We ran transition-state theory on optB88-vdW//r²SCAN+rVV10 on the reaction [C2H3O2]* + Ta(NMe2)5 → NMe2* + [C2H3O2]Ta(NMe2)4 (Ta(NMe2)5 = pentakis(dimethylamido)tantalum) at a full inhibitor layer of acetic acid (bound by AcOH + OH* → C2H3O2* + H2O; 3.4 per nm²) on a-SiO2 with a surface OH coverage of 4.1 per nm² (at a gas pressure of 10 Pa, in a 1.45 nm² simulation cell) (remark: not checked against measurements; from a constrained structure, not a true saddle; one patch of a glass that a learned potential made; the slab has a lower form; with estimated vibrations) and found that its log10 of the net rate per site in s⁻¹, ignoring competing reactions (150 °C) is -20.7, its log10 of the net rate per site in s⁻¹, ignoring competing reactions (250 °C) is -17.7 and its log10 of the net rate per site in s⁻¹, ignoring competing reactions (350 °C) is -15.7.